{"formula": "Y5Bi intermetallic", "sg": "Cmmm", "xc": "DFT-r2SCAN", "Fermi-level density of states [per eV per atom]": 0.84}